TiPdZn2 (space group No. 225) by AM05 -> volume per atom 13.8 Å³/atom
Zn2GeTe3 (space group No. 156) by HSE06@PBE -> computed VBM–CBM gap 1.26 eV